* gas-phase reaction SiHMe(OEt)2 → SiHMe(OH)(OEt) + C2H4: ωB97M-V//PBE0-D3(BJ) (remark: not checked against measurements) H_TS − H_reactants at 298 K, single step 262.3 kJ/mol, Gibbs activation energy of the one-step reaction at 298 K and 1 bar 262 kJ/mol, Gibbs activation energy of the one-step reaction at 500 K and 1 bar 262 kJ/mol, Gibbs activation energy of the one-step reaction at 700 K and 1 bar 261 kJ/mol
* the gas-phase protolysis MoO2Br2 + CH3CH(CH3)OH → MoO2(CH3CH(CH3)O)Br + HBr: ωB97M-V//ωB97X-D3(BJ) (remark: this method missed its lab check on activation energies) 298 K activation enthalpy for the singlet channel measured from the separated-reactant asymptote 22.6 kJ/mol
* protolytic elimination of HF from InF3 + HCOOH to form In(HCOO)F2 in the gas phase: ωB97M-V//ωB97X-D3(BJ) (remark: this method missed its lab check on activation energies; the saddle lies below the separated products) 298 K activation enthalpy for the singlet channel measured from the separated-reactant asymptote -93.2 kJ/mol
* the gas-phase insertion TiF4 + SiCl2 → Ti(SiCl2F)F3: CCSD(T)//ωB97X-D3(BJ) (remark: the same calculation in ωB97M-V missed its lab check on activation energies; a lower saddle may exist; its basis overbinds saddles with such heavy atoms, so the barrier is probably too low) 298 K activation enthalpy for the singlet channel measured from the separated-reactant asymptote 0.8 kJ/mol